Computed values

r²SCAN+rVV10 gives GaEt3 adsorbed on Si(100)-(2×1), with one Cl on each dimer atom (coverage 0.85 per nm², reacted: split into GaC4H10Cl (with Cl from the surface, unbound) and C2H5 (on Si), 1 Ga-C bond opened) (remark: not checked against measurements; other products may be lower) a reactive chemisorption energy, gas-phase reference (negative = exothermic) of -1.41 eV.
rev-vdW-DF2//r²SCAN+rVV10 gives hydroxylated bixbyite In2O3(111) (3.4 bridging OH per nm²) with adsorbed ZrCl4 (coverage 0.56 per nm², reacted: split into ZrCl3 (on In and O) and Cl (on In), 1 Zr-Cl bond opened) (remark: not checked against measurements; other products may be lower) a reactive chemisorption energy, gas-phase reference (negative = exothermic) of -2.84 eV.
HSE06-D3//r²SCAN+rVV10 gives SiMeCl3 adsorbed on amorphous Al2O3 with 7.2 OH per nm² (coverage 0.90 per nm², reacted: split into SiCH3Cl2 (on O) and Cl (unbound), 1 Si-Cl bond opened) (remark: not checked against measurements; one small patch, and a learned potential made the glass; the surface is metastable, as it has a lower form; other products may be lower) a reactive chemisorption energy, gas-phase reference (negative = exothermic) of -2.00 eV.
r²SCAN+rVV10 predicts that HCHO adsorbate on the (101) surface of α-cristobalite SiO2 with a single silanol coverage of 4.9 per nm² (coverage 0.61 per nm², reacted: CH3O2 (with OH from the surface, on Si)) (remark: this method missed its lab check; other products may be lower) has a reactive chemisorption energy, gas-phase reference (negative = exothermic) of -1.06 eV.
optB88-vdW predicts that adsorbed O3 on the clean (001) surface of C54-TiSi2 (coverage 0.64 per nm², reacted: split into 3 × O (on Si and Ti), 2 O-O bonds opened) (remark: not checked against measurements; may include a relaxation of the slab itself; the thin slab distorts; the surface is metastable, as it has a lower form) has a reactive chemisorption energy, gas-phase reference (negative = exothermic) of -14.41 eV.
r²SCAN+rVV10 gives hydroxylated bixbyite Y2O3(111) (3.1 bridging OH per nm²) with adsorbed HCOOH (coverage 0.52 per nm², reacted: split into CHO2 (on Y) and H (on O), 1 O-H bond opened) (remark: not checked against measurements; other products may be lower) a reactive chemisorption energy, gas-phase reference (negative = exothermic) of -2.77 eV.
r²SCAN+rVV10 gives HCl on hydroxylated wurtzite-phase ZnO(0001) carrying 5.6 μ-OH groups per nm² (coverage 0.92 per nm², reacted: split into Cl (on Zn) and H (on O), 1 Cl-H bond opened) (remark: not checked against measurements; the slab has an unscreened polarization field) a reactive chemisorption energy, gas-phase reference (negative = exothermic) of -2.40 eV.
RPBE-D3//r²SCAN+rVV10 gives SiH3(NMe2) adsorbed on bare amorphous InGaZnO4 (coverage 0.86 per nm², reacted: split into SiC2H8N (on O and Zn) and H (on Ga), 1 Si-H bond opened) (remark: not checked against measurements; one small patch, and a learned potential made the glass; other products may be lower) a reactive chemisorption energy, gas-phase reference (negative = exothermic) of -2.80 eV.
ωB97M-V//r²SCAN+rVV10 predicts that SiCl4/hydroxylated m-HfO2(-111), OH density 2.3 nm⁻² terminal and 2.3 nm⁻² bridging (coverage 0.76 per nm², reacted: split into SiCl3 (on Hf and O) and Cl (on Hf), 1 Si-Cl bond opened) (remark: not checked against measurements; other products may be lower) has a reactive chemisorption energy, gas-phase reference (negative = exothermic) of -2.77 eV.
r²SCAN+rVV10 gives hexafluorobutadiene adsorbed on bare cubic TaN(100), distorted (coverage 0.65 per nm², reacted: split into C4F2 (on N and Ta) and 4 × F (on Ta), 4 C-F bonds opened) (remark: this method missed its lab check; the thin slab distorts; the surface is metastable, as it has a lower form; other products may be lower) a reactive chemisorption energy, gas-phase reference (negative = exothermic) of -9.82 eV.
HSE06-D3//r²SCAN+rVV10 predicts that Ti(NMe2)4 adsorbed on β-Si3N4(0001) with 6.0 OH and 6.0 NH per nm² (coverage 0.67 per nm², reacted: TiC8H25N4 (with H from the surface, on O)) (remark: not checked against measurements; the surface is metastable, as it has a lower form; other products may be lower) has a reactive chemisorption energy, gas-phase reference (negative = exothermic) of -1.57 eV.
RPBE-D3//r²SCAN+rVV10 predicts that MeNH2 adsorbed on hydroxylated anatase TiO2(001), with 4.7 terminal OH per nm² (coverage 0.78 per nm², reacted: CH6N (with H from the surface, unbound)) (remark: not checked against measurements; the real surface's reconstruction is left out; other products may be lower) has a reactive chemisorption energy, gas-phase reference (negative = exothermic) of -1.12 eV.